Calculated properties

Crystal; Space group; Case; Theory; Remark; Result; measured
Ag4TiTe4; I-42m; Sb substituting for Ti, 1 in 4; PBEsol; -; substitutional energy 3.0 eV; -
BaCaAu2; Fm-3m; neutral Au-on-Ca antisite, 32-atom cell; PBEsol; -; D(E) averaged from about 0.4 eV below to about 0.4 eV above E_F 0.580 states/eV per atom; -
TaMoSe2Te2; P3m1; Br-on-Te substitution (site 1 of 4), 1 in every 12 substituted; rVV10; -; substitutional energy 0.0 eV; -
Ta3Ni4(100) surface; I4/mmm; 6.3 Å thick layer; HSE06; doubtful: it includes the strain energy of another functional's geometry; specific surface energy 3.1 J m-2; -
Pt; Fm-3m; (311) surface, 5.9 Å film; r²SCAN; -; "average nearest-neighbour interatomic distance 2.542 angstrom; film thickness measured between the outermost atomic centers 3.898 angstrom; shortest interatomic distance d_min 2.502 angstrom"; -
YScGe2O7; C2; -; DD-RSH-CAM; -; "calculated maximum bandgap in the neighbourhood of the Fermi energy 7.865 eV; calculated ε(lowest unoccupied) − ε(highest occupied) 7.865 eV"; -
B11 TiAu; P4/nmm; Mg substituting for Au, 1 in 16; MACE-MPA-0 (machine-learned potential); -; substitutional energy 0.7 eV; -
tetragonal SrTiO3; -; S-on-O substitution (6-fold site), 1 in every 24 substituted; LDA; doubtful: it includes the strain energy of another functional's geometry; substitutional energy 4.7 eV; -
IrCo10Ni3; P3m1; -; PBEsol; -; bulk elastic modulus 246 GPa; -
AlInGa2O6; P31; -; r²SCAN+D3(BJ); -; electron band mass 0.36 m_0; -
HfCo2; Fd-3m; -; r²SCAN; -; lattice constant a 6.789 angstrom; a = 6.918 Å (C15 Cu2Mg type)
Ta5Nb3; P4/mmm; -; r²SCAN; -; D(E) averaged from about 0.2 eV below to about 0.2 eV above E_F 1.389 states/eV per atom; -
V4Cr; R-3m; neutral vanadium vacancy (14-fold site), V-rich case, periodic cell with 35 atoms; HSE06; doubtful: it includes the strain energy of another functional's geometry; formation enthalpy 3.6 eV; -
La2Pd4GaAs3; C222; In substituting for Pd (site 3 of 3), 1 in 12; r²SCAN; -; D(E) averaged from about 0.4 eV below to about 0.4 eV above E_F 0.407 states/eV per atom; -
Cu2In2Sb; C2/m; -; LDA; -; D(E) averaged from about 0.2 eV below to about 0.2 eV above E_F 0.351 states/eV per atom; -
CsAgS3; C2/c; -; r²SCAN; -; shortest interatomic distance d_min 2.097 angstrom; -